Ba2EuZn2 (space group I4/mmm); DFT (r2SCAN); maximum on-site magnetic moment: 6.91 μB; magnetization: 0.00 T; absolute value of the spin polarization at E_F: 0.00 %; energy of the lowest non-ferromagnetic order relative to the ferromagnetic state: -63 meV per magnetic atom
Ag11AlTcO4(PO4)3 (space group P1); DFT (r2SCAN); average volume per atom: 13.9 Å3/atom
NiHg3 (space group Fmmm), (010) surface, slab: large; RPBE (remark: relaxed again to a volume 10% larger than its try's); DFT (RPBE) adsorption energy for H*: 0.25 eV
K2Mg5SnO8 (space group R-3m); r2SCAN+rVV10; density: 4.14 g/cm³; energy above the convex hull of competing phases: 70 meV atom⁻¹; E_coh: 4.84 eV/atom